DFT results

| formula | case | method | remark | Ge-H bond length, charge state 0 [angstrom] | harmonic Ge-H stretch wavenumber, charge state 0 [1/cm] | anharmonic Ge-H stretch wavenumber, charge state 0 [1/cm] | harmonic Ge–D stretching frequency, charge state 0 [1/cm] | anharmonically corrected Ge-D stretch wavenumber for charge state 0 [1/cm] |
|---|---|---|---|---|---|---|---|---|
| Ge dangling bond (backed by two Si and one Ge) with added H near the interface of SiO2 on relaxed Si0.75Ge0.25(001) | distance from interface 1 into the Si₀.₇₅Ge₀.₂₅: 0.9 Å | r²SCAN | one site in one model; this method missed its lab check | 1.534 | 2075 | 2006 | 1478 | 1443 |